First-principles data

Task: estimate the r2SCAN+U result for Cr<sub>2</sub>MnLiF<sub>8</sub> [Cmm2, no. 35].
Answer: net magnetic moment 0.17 μB/atom

Q: What does r2SCAN+U give for CaMn2O4 [Fddd]?
A: The net magnetic moment is 0.00 μB/atom.

Task: estimate the r2SCAN result for In<sub>2</sub>PdEu [Cmcm, no. 63].
Answer: net magnetic moment 1.78 μB/atom

Q: What does r2SCAN give for GaTi<sub>6</sub>C<sub>3</sub> [P2<sub>1</sub>/m, no. 11]?
A: The net magnetic moment is 0.04 μB/atom.

Q: What does r2SCAN give for Ca<sub>5</sub>Sr<sub>6</sub> [Immm, no. 71]?
A: The net magnetic moment is 0.00 μB/atom.

Q: What does r2SCAN+U give for Ce2Br5Cl [Pm]?
A: The net magnetic moment is 0.25 μB/atom.

Q: What does r2SCAN+rVV10 give for LiBaPaTe3 [P21/m]?
A: The net magnetic moment is 0.32 μB/atom.

Q: What does r2SCAN give for YMnGa2 [Cmcm]?
A: The net magnetic moment is 0.85 μB/atom.

Q: What does r2SCAN give for ZnNi<sub>6</sub>Nb [P4/mmm, no. 123]?
A: The net magnetic moment is 0.06 μB/atom.

Task: estimate the r2SCAN result for NiSrOS [P4/nmm, no. 129].
Answer: net magnetic moment 0.00 μB/atom

Task: estimate the r2SCAN+U result for MoSrF<sub>6</sub> [P312, no. 149].
Answer: net magnetic moment 0.25 μB/atom

Q: What does r2SCAN+U give for RaCo<sub>3</sub>V<sub>2</sub>O<sub>10</sub>H<sub>2</sub> [R-3m, no. 166]?
A: The net magnetic moment is 0.17 μB/atom.

Q: What does r2SCAN give for Nb2Ni3Si [R-3m]?
A: The net magnetic moment is 0.47 μB/atom.

Task: estimate the r2SCAN+rVV10 result for PuFr<sub>2</sub>Br<sub>6</sub> [P-3m1, no. 164].
Answer: net magnetic moment 0.00 μB/atom

Task: estimate the r2SCAN result for InCoLa<sub>3</sub> [R-3c, no. 167].
Answer: net magnetic moment 0.00 μB/atom

Q: What does r2SCAN give for FeNb<sub>4</sub>Si [I422, no. 97]?
A: The net magnetic moment is 0.00 μB/atom.

Q: What does r2SCAN give for NiAgSe<sub>2</sub> [R-3m, no. 166]?
A: The net magnetic moment is 0.00 μB/atom.

Task: estimate the r2SCAN result for Ru<sub>3</sub>PuB<sub>2</sub> [P6/mmm, no. 191].
Answer: net magnetic moment 0.69 μB/atom

Task: estimate the r2SCAN result for PuHg<sub>2</sub>F<sub>4</sub> [C2/m, no. 12].
Answer: net magnetic moment 0.00 μB/atom

Task: estimate the r2SCAN+U result for Fe<sub>3</sub>BO<sub>3</sub>F<sub>3</sub> [P6<sub>3</sub>/m, no. 176].
Answer: net magnetic moment 0.00 μB/atom

Q: What does r2SCAN+rVV10 give for UPtRbSe<sub>3</sub> [Cmcm, no. 63]?
A: The net magnetic moment is 0.00 μB/atom.

Task: estimate the r2SCAN+U+rVV10 result for FeCaKBr<sub>5</sub> [C2/c, no. 15].
Answer: net magnetic moment 0.00 μB/atom

Q: What does r2SCAN give for MnNi2Zn2 [C2/m]?
A: The net magnetic moment is 0.84 μB/atom.

Task: estimate the r2SCAN result for CoMoZr<sub>2</sub> [P4/mmm, no. 123].
Answer: net magnetic moment 0.00 μB/atom

Task: estimate the r2SCAN result for Pd<sub>2</sub>Ni<sub>5</sub> [Ibam, no. 72].
Answer: net magnetic moment 0.65 μB/atom

Task: estimate the r2SCAN+U result for NaMnAsO<sub>7</sub>C [P2<sub>1</sub>, no. 4].
Answer: net magnetic moment 0.00 μB/atom

Q: What does r2SCAN give for Gd2NF3 [Ibam]?
A: The net magnetic moment is 0.00 μB/atom.

Q: What does r2SCAN+rVV10 give for Cr<sub>2</sub>S<sub>2</sub>IBr [Pmm2, no. 25]?
A: The net magnetic moment is 1.00 μB/atom.

Q: What does r2SCAN give for Mn<sub>5</sub>V<sub>3</sub> [Cmmm, no. 65]?
A: The net magnetic moment is 0.62 μB/atom.

Task: estimate the r2SCAN+U result for Ba3CrSn2O9 [C2/m].
Answer: net magnetic moment 0.00 μB/atom

Q: What does r2SCAN+U give for Ni<sub>2</sub>BiO<sub>4</sub> [Fd-3m, no. 227]?
A: The net magnetic moment is 0.45 μB/atom.

Q: What does r2SCAN+U give for FeMgLa<sub>2</sub>O<sub>6</sub> [C2/m, no. 12]?
A: The net magnetic moment is 0.00 μB/atom.